HSE06 at r2SCAN's lattice gives C-site S adjacent to C-site S (S(C)–S(C)) in 4H-SiC (4H polytype, charge +1, Cs symmetry, atom: the defect's S, with 4 Si as neighbours) an ωE (stiffest axis, all other atoms clamped) of 418 cm^-1. PBEsol ΔSCF on r2SCAN+rVV10 geometries gives a surface Zr atom (bonded to 8 O; 1.9 Å below the adsorbate-free surface's top heavy atom) beside intact adsorbed BCl3 on hydroxylated (-111) face of monoclinic-phase ZrO2 bearing 4.5 bridging OH groups per square nanometer (surface coverage 0.75 nm⁻²) (remark: its lab check passed, but had no case like this; its calibration, in a metal, may not carry over; a bond of the surface opens; less sure for a transition metal in a compound) a Zr 3d5/2 core-level binding energy (CLBE, from the surface's pre-adsorption vacuum level, aligned to one measured peak) of 185.98 eV.